First-principles data

At the r2SCAN level, MnPtGa (space group F-43m) shows a magnetic moment per atom of 0.0 μB per atom. When MnPtGa (F-43m) is measured, the saturation moment per atom is 1.06 μB (C1_b half-Heusler).